| compound | case | functional | remark | Gibbs energy of the reactant complex relative to the separated reactants (25 °C) [kJ/mol] | Gibbs energy of the intermediate relative to the separated reactants (adduct, 25 °C) [kJ/mol] | Gibbs energy of the second transition state relative to the separated reactants (Si-H breaks and 2 H transfers, 25 °C) [kJ/mol] | Gibbs energy of the product complex relative to the separated reactants (25 °C) [kJ/mol] |
|---|---|---|---|---|---|---|---|
| hydrolysis of the Si–H bond of the silicon cluster model SiH(SiH3)2-H in water | pure water, 6 explicit water molecules added, via the associative pathway | PBE0-D3(BJ)/SMD//B3LYP-D4 | this method missed its lab check | 24.1 | 95.9 | 99.5 | -19.1 |